* alpha-quartz germanium(IV) oxide (P3_121), oxygen divacancy (Va_O–Va_O), charge +1, spin 1/2, about C1 symmetry, nucleus: Ge with 2 O at 1.78 Å and 1 Ge at 2.56 Å, with the most spin: DD-PBE0 on HSE06 geometries (remark: this charge is never the stable one; the isotropic part lacks core polarization) isotropic ⁷³Ge hyperfine constant -405 MHz, ⁷³Ge dipolar hyperfine constant T (A∥ = a_iso + 2T) -22.6 MHz
* zinc-blende SiGe (F-43m), interstitial F, an ordered alloy, charge 0, spin 1/2, about Cs symmetry, nucleus: Ge with 4 Si at 2.38 to 2.41 Å, 3.26 Å from the atom with the most spin: r2SCAN on HSE06 geometries (remark: this charge is never the stable one; the isotropic part lacks core polarization) isotropic ⁷³Ge hyperfine constant -16.3 MHz, ⁷³Ge dipolar hyperfine constant T (A∥ = a_iso + 2T) 0.39 MHz
* diamond-cubic Ge (Fd-3m), N on Ge's site, at the measured lattice, charge 0, spin 1/2, about C3v symmetry, nucleus: Ge with 4 Ge at 2.45 to 2.48 Å, 4.21 Å from the atom with the most spin, mean of 3 alike: PBEsol on HSE06 geometries (remark: probably depends on the cell's size; sensitive to the k-mesh; rough, as it's sensitive to the k-mesh; the isotropic part lacks core polarization) isotropic ⁷³Ge hyperfine constant -0.48 MHz, ⁷³Ge dipolar hyperfine constant T (A∥ = a_iso + 2T) -0.36 MHz